Computed values

Compound  Space group  Case  Theory  Remark  Result
zinc-blende GaSb  F-43m  Cu on Ga's site, in its lowest form at each charge  DD-r2SCAN  not checked against measurements  isotropic elastic dipole in charge state -2 with the Fermi level at the VBM (positive for lattice expansion) -2.7 eV
zinc-blende GaP  F-43m  Pd on Ga's site, in its lowest form at each charge  DD-r2SCAN  the spin is unsure; not checked against measurements  isotropic elastic dipole in charge state 0 (positive for lattice expansion) -0.3 eV